Computed values

Formula  Space group  System  Theory  Remark  Result  experimental value
indium telluride (InTe)  -  neutral Te monovacancy (V_Te) in a sheet, 36-atom supercell  PBEsol  -  IP 5.26 eV  -
WNbS₃Te  No. 156  (0001) biaxial strain ε∥ = +0.8%, ordered-cell indexing  LDA  doubtful  electronic density of states near the Fermi level (within about 0.4 eV) 0.417 states/eV per atom  -
orthorhombic NiMo₂B₂  -  -  r2SCAN  doubtful: it includes the strain energy of another functional's geometry  ΔHf -0.49 eV/atom  -
NaCl-type BiY  -  (001) facet, film thickness 12.7 Å  PBEsol  -  vacuum work function 4.08 eV  -
C40 NbSi2  P6222  (0001) surface, 10.9 Å film  PBEsol  -  E_surf 2.53 J/m2  -
rhenium molybdenum tungsten oxide (ReMoWO₉)  No. 156  -  r2SCAN  doubtful: the cell and its end members may not have kept one structure  mixing enthalpy with respect to P-3m1 ReW₂O₉ and P-3m1 ReMo₂O₉ -0.462 meV/atom  -
wurtzite InSb  -  (10-10) facet, film thickness 4.0 Å  WC  doubtful: it includes the strain energy of another functional's geometry  E_surf 0.38 J/m2  -
3R-MoSSe  R3m  sheet, 2 layers  LDA  -  calculated minimum vertical band gap 1.061 eV  -
tantalum niobium oxide (TaNbO₅)  No. 10  substitutional Zr impurity at the Ta site (Zr_Ta), substituted fraction x = 1/4  PET-MAD-S 1.6 (machine-learned potential)  -  substitutional energy 0.43 eV  -
Ga4AlPN4  Imm2  -  r2SCAN  doubtful: so small a gap may close between the k-points  calculated energy band gap 0.06 eV  -
MgGeN₂  No. 160  -  PET-OMat-S (machine-learned potential)  without LO-TO splitting  maximum zone-center phonon frequency (no LO-TO splitting) 784 1/cm  -
zincblende CdTe  No. 216  -  RPBE  -  calculated minimum vertical band gap 0.762 eV  band gap = 1.5 eV (sphalerite, at Γ)
Nb₅C₂N₃  No. 187  substitutional B impurity at the C site (B_C), substituted fraction x = 1/8  PBE  -  electronic density of states near the Fermi level (within about 0.4 eV) 0.455 states/eV per atom  -
indium copper oxide (InCu₃O₂)  No. 166  -  PBEsol  -  ΔHf -0.44 eV/atom  -
zirconium molybdenum nitride (ZrMoN₂)  No. 187  (11-20) facet, film thickness 6.0 Å  PBEsol  -  vacuum work function 3.69 eV  -
yttrium aluminum silicide (Y₂AlSi₂)  No. 12  substitutional Ga impurity at the Si site (Ga_Si), substituted fraction x = 1/14  PET-OMat-S (machine-learned potential)  -  substitutional energy 0.37 eV  -
CoNiSi4  R-3m  -  PBEsol  -  cell parameter a 3.771 Å; lattice constant c 18.48 Å; ρ_calc 5.032 g/cm^3; ⟨dNN⟩ 2.291 Å; min. internuclear distance 2.275 Å  -
ordered SnS₀.₅Se₀.₅  No. 31  (100) facet, film thickness 6.2 Å  HSE06  -  IP 5.45 eV  -
Hf₂PS₂Cl  No. 6  sheet, thickness of 2 layers  rev-vdW-DF2  -  calculated energy band gap 0.20 eV  -
CdS  P63/mmc  (11-20) surface, 11.5 Å film  HSE06@PBE  -  calculated energy band gap 2.26 eV  bulk CdS (P63mc): band gap = 2.4 eV (295 K)
Sn3SiS8  -  Sb substituting for Sn (site 2 of 2) in a sheet, 1 in 6  PBEsol  -  cell parameter a 6.156 Å; cell length b 7.131 Å; thickness d from the bottommost to the topmost atom 3.043 Å; average bond length at the dopant site (6 nearest neighbors) 2.613 Å; ΔA_atom/A_atom 0.419 %  -
Ba₂KAsBr₂  No. 38  substitutional Lu impurity at the Ba site (Lu_Ba), substituted fraction x = 1/8  PBE  -  cell parameter a 12.58 Å; cell length b 4.598 Å; lattice constant c 7.963 Å; average bond length at the dopant site (7 nearest neighbors) 3.385 Å; relative variation of the volume per atom -2.172 %  -
WNbSe₂Te₂  No. 187  -  PBE+D3(BJ)  doubtful  electronic density of states near the Fermi level (within about 0.4 eV) 0.512 states/eV per atom  -
OsRhAl2  Fm-3m  (110) surface, 16.9 Å film  PBE  doubtful: it includes the strain energy of another functional's geometry  E_surf 2.28 J/m2  -